Calculated properties

GaEt3 adsorbed on θ-TaN(0001), with a full layer of NH in the places of the next N, 1.12 intact molecules per nm² by r2SCAN+rVV10 (remark: an idealized termination) → deformation energy of the surface 0.01 eV, deformation energy of the adsorbate 0.02 eV, interaction energy of the deformed adsorbate and surface -0.87 eV, nonlocal dispersion term of the adsorption energy -0.62 eV
NH₂ adsorbed on the bare a-Al₂O₃ surface (a = amorphous), 0.90 intact molecules per nm² by r2SCAN+rVV10 (remark: one small patch, and a learned potential made the glass) → deformation energy of the surface 0.43 eV, deformation energy of the adsorbate 0.03 eV, interaction energy of the deformed adsorbate and surface -2.18 eV, nonlocal dispersion term of the adsorption energy -0.08 eV, zero-point energy change on adsorption 0.16 eV, highest harmonic wavenumber of the adsorbate 3595 cm-1